| Formula | Symmetry | System | Method | Remark | Result |
|---|---|---|---|---|---|
| Zr3ScTe4 | No. 164 | - | r2SCAN+rVV10 | the magnetic order is undecided | magnetic moment 0.00 μB per atom |
| Ga2In5 | No. 72 | - | r2SCAN meta-GGA | - | volume 24.1 Å³ per atom |
| InMg2SbTe2 | No. 160 | - | HSE06 hybrid DFT | - | calculated band gap 1.34 eV |
| InPd2Pm | No. 225 | - | r2SCAN meta-GGA | 4f moments left out | magnetic moment 0.00 μB per atom |
| TiGaLaRaO6 | No. 146 | - | r2SCANh | - | volume 12.5 Å³ per atom |
| MnCo3 | P63/mmc | (11-20) surface | r2SCAN meta-GGA | perhaps lowered by a distortion | surface energy 1.27 J/m² |
| w-BN | P63mc | - | G0W0 from r2SCAN | - | calculated least direct gap by G0W0 with spin-orbit coupling 10.82 eV; calculated excess of the least direct gap over the band gap by G0W0 with spin-orbit coupling 3.44 eV |
| Al4Ge | R-3m | - | r2SCAN meta-GGA | - | magnetic moment 0.00 μB per atom |
| TaNaO2 | No. 11 | - | r2SCAN meta-GGA | - | bulk modulus 145 GPa |
| AlIn2Li2Ge2As | No. 36 | - | r2SCAN meta-GGA | - | magnetic moment 0.00 μB per atom |
| Cd2PtZr | No. 225 | - | HSE06 hybrid DFT | - | formation energy -0.32 eV per atom |
| Ti13Sc5MgN20 | No. 1 | - | r2SCAN meta-GGA | - | density 4.85 g/cm³; energy above competing phases 11 meV/atom; cohesive energy 6.51 eV/atom; states at Fermi level 0.26 per eV per atom |
| GaBF4 | I-42m | - | DD-r2SCANH with spin-orbit coupling | - | calculated band gap 8.31 eV |
| MoNb3C4 | No. 221 | - | r2SCAN meta-GGA | - | formation energy -0.43 eV per atom |
| La2GeTe | R-3m | - | HSE06 hybrid DFT | - | calculated band gap 0.00 eV |
| MgAs2O6 | No. 162 | - | r2SCAN, Reuss's bound at 300 K | - | Reuss bulk modulus at 300 K by r2SCAN 131.5 GPa |